{"formula": "SnPbSeTe", "sg": "P4/nmm", "case": "neutral Pb-on-Te antisite, 32-atom cell, from the pure elements", "xc": "MACE-MPA-0 (machine-learned potential)", "remark": "doubtful: it includes the strain energy of another functional's geometry", "E_form [eV]": 1.43}